First-principles data

Task: estimate the r2SCAN + a Boltzmann size-effect model result for CsCl-type LuPd (Pm-3m) ((001) top surface, current in that plane and perpendicular to [100], single crystal with fully diffuse surfaces) (remark: not checked against measurements; its bulk resistivity comes from a calculation that missed its lab check).
Answer: square-wire resistivity at 295 K (5 nm wide) 17.3 μΩ cm, square-wire resistivity at 295 K (10 nm wide) 12.7 μΩ cm and square-wire resistivity at 295 K (20 nm wide) 10.2 μΩ cm

Task: estimate the r2SCAN + a Boltzmann size-effect model result for B1 zirconium mononitride (averaged over orientations, single crystal with fully diffuse surfaces) (remark: not checked against measurements; its bulk resistivity comes from a calculation that missed its lab check; the phonons aren't converged).
Answer: square-wire resistivity at 295 K (5 nm wide) 27.1 μΩ cm, square-wire resistivity at 295 K (10 nm wide) 20.3 μΩ cm, square-wire resistivity at 295 K (20 nm wide) 17.1 μΩ cm and square-wire resistivity at 295 K (50 nm wide) 15.3 μΩ cm

Task: estimate the r2SCAN + a Boltzmann size-effect model result for BaAg5 (P6/mmm) (averaged over orientations, single crystal with fully diffuse surfaces) (remark: not checked against measurements; its bulk resistivity comes from a calculation that missed its lab check).
Answer: square-wire resistivity at 295 K (5 nm wide) 67.6 μΩ cm, square-wire resistivity at 295 K (10 nm wide) 48.2 μΩ cm, square-wire resistivity at 295 K (20 nm wide) 38.4 μΩ cm and square-wire resistivity at 295 K (50 nm wide) 32.8 μΩ cm

Q: What does RPBE + a Boltzmann size-effect model give for NiAs-type platinum monobismuthide (averaged over orientations, single crystal with fully diffuse surfaces) (remark: not checked against measurements; its bulk resistivity comes from a calculation that missed its lab check)?
A: The square-wire resistivity at 295 K (5 nm wide) is 33.4 μΩ cm, the square-wire resistivity at 295 K (10 nm wide) is 22.8 μΩ cm, the square-wire resistivity at 295 K (20 nm wide) is 17.5 μΩ cm and the square-wire resistivity at 295 K (50 nm wide) is 14.5 μΩ cm.

Task: estimate the r2SCAN + a Boltzmann size-effect model result for Mo2CoB2 (Immm) ((111) top surface, current along [1-10], single crystal with fully diffuse surfaces) (remark: not checked against measurements; its bulk resistivity comes from a calculation that missed its lab check).
Answer: square-wire resistivity at 295 K (5 nm wide) 32.6 μΩ cm, square-wire resistivity at 295 K (10 nm wide) 24.8 μΩ cm and square-wire resistivity at 295 K (20 nm wide) 20.9 μΩ cm

Q: What does r2SCAN + a Boltzmann size-effect model give for Mo3B2 (P4/mbm) ((001) top surface, current along [100], single crystal with fully diffuse surfaces) (remark: not checked against measurements; its bulk resistivity comes from a calculation that missed its lab check)?
A: The square-wire resistivity at 295 K (5 nm wide) is 35.3 μΩ cm, the square-wire resistivity at 295 K (10 nm wide) is 26.8 μΩ cm and the square-wire resistivity at 295 K (20 nm wide) is 22.7 μΩ cm.

Task: estimate the r2SCAN + a Boltzmann size-effect model result for Zr2Al (I4/mcm) ((110) top surface, current along [001], single crystal with fully diffuse surfaces) (remark: not checked against measurements; its bulk resistivity comes from a calculation that missed its lab check).
Answer: square-wire resistivity at 295 K (5 nm wide) 43.4 μΩ cm, square-wire resistivity at 295 K (10 nm wide) 37.4 μΩ cm and square-wire resistivity at 295 K (20 nm wide) 34.5 μΩ cm

Q: What does r2SCAN + a Boltzmann size-effect model give for ZrGa2-type Al2Ti ((010) top surface, current in that plane and perpendicular to [100], single crystal with fully diffuse surfaces, with the a axis shorter than b) (remark: not checked against measurements; its bulk resistivity comes from a calculation that missed its lab check)?
A: The square-wire resistivity at 295 K (5 nm wide) is 66.2 μΩ cm, the square-wire resistivity at 295 K (10 nm wide) is 44.6 μΩ cm and the square-wire resistivity at 295 K (20 nm wide) is 33.2 μΩ cm.

Q: What does r2SCAN + a Boltzmann size-effect model give for Pt2Al3 (P-3m1) ((0001) top surface, current along [11-20], single crystal with fully diffuse surfaces) (remark: not checked against measurements; its bulk resistivity comes from a calculation that missed its lab check)?
A: The square-wire resistivity at 295 K (5 nm wide) is 28.5 μΩ cm, the square-wire resistivity at 295 K (10 nm wide) is 17.2 μΩ cm and the square-wire resistivity at 295 K (20 nm wide) is 11.2 μΩ cm.

Task: estimate the RPBE + a Boltzmann size-effect model result for dihafnium silicide (Hf2Si) (I4/mcm) (averaged over orientations, single crystal with fully diffuse surfaces) (remark: not checked against measurements; its bulk resistivity comes from a calculation that missed its lab check).
Answer: square-wire resistivity at 295 K (5 nm wide) 85.2 μΩ cm, square-wire resistivity at 295 K (10 nm wide) 58.1 μΩ cm, square-wire resistivity at 295 K (20 nm wide) 44.2 μΩ cm and square-wire resistivity at 295 K (50 nm wide) 36.2 μΩ cm

Q: What does r2SCAN + a Boltzmann size-effect model give for YNi2Si2 (I4/mmm) ((101) top surface, current in that plane and perpendicular to [010], single crystal with fully diffuse surfaces) (remark: not checked against measurements; its bulk resistivity comes from a calculation that missed its lab check)?
A: The square-wire resistivity at 295 K (5 nm wide) is 28.8 μΩ cm, the square-wire resistivity at 295 K (10 nm wide) is 20.8 μΩ cm and the square-wire resistivity at 295 K (20 nm wide) is 16.8 μΩ cm.

Q: What does r2SCAN + a Boltzmann size-effect model give for CrB-type tantalum monoboride ((100) top surface, current in that plane and perpendicular to [001], single crystal with fully diffuse surfaces) (remark: not checked against measurements; its bulk resistivity comes from a calculation that missed its lab check)?
A: The square-wire resistivity at 295 K (5 nm wide) is 30.2 μΩ cm, the square-wire resistivity at 295 K (10 nm wide) is 19.4 μΩ cm and the square-wire resistivity at 295 K (20 nm wide) is 13.8 μΩ cm.

Task: estimate the r2SCAN + a Boltzmann size-effect model result for Li2RhGa (F-43m) (averaged over orientations, single crystal with fully diffuse surfaces) (remark: not checked against measurements; its bulk resistivity comes from a calculation that missed its lab check).
Answer: square-wire resistivity at 295 K (5 nm wide) 26.4 μΩ cm, square-wire resistivity at 295 K (10 nm wide) 17.1 μΩ cm, square-wire resistivity at 295 K (20 nm wide) 12.5 μΩ cm and square-wire resistivity at 295 K (50 nm wide) 9.74 μΩ cm

Q: What does RPBE + a Boltzmann size-effect model give for CrB-type calcium monosilicide (averaged over orientations, single crystal with fully diffuse surfaces) (remark: not checked against measurements; its bulk resistivity comes from a calculation that missed its lab check)?
A: The square-wire resistivity at 295 K (5 nm wide) is 110 μΩ cm, the square-wire resistivity at 295 K (10 nm wide) is 75.3 μΩ cm, the square-wire resistivity at 295 K (20 nm wide) is 57.9 μΩ cm and the square-wire resistivity at 295 K (50 nm wide) is 47.7 μΩ cm.

Q: What does r2SCAN + a Boltzmann size-effect model give for ZrIr (Cmcm) (averaged over orientations, single crystal with fully diffuse surfaces) (remark: not checked against measurements; its bulk resistivity comes from a calculation that missed its lab check)?
A: The square-wire resistivity at 295 K (5 nm wide) is 78.8 μΩ cm, the square-wire resistivity at 295 K (10 nm wide) is 50.0 μΩ cm, the square-wire resistivity at 295 K (20 nm wide) is 35.3 μΩ cm and the square-wire resistivity at 295 K (50 nm wide) is 26.5 μΩ cm.

Task: estimate the r2SCAN + a Boltzmann size-effect model result for LaPd (Cmcm) ((111) top surface, current along [1-10], single crystal with fully diffuse surfaces) (remark: not checked against measurements; its bulk resistivity comes from a calculation that missed its lab check).
Answer: square-wire resistivity at 295 K (5 nm wide) 68.0 μΩ cm, square-wire resistivity at 295 K (10 nm wide) 47.9 μΩ cm and square-wire resistivity at 295 K (20 nm wide) 38.2 μΩ cm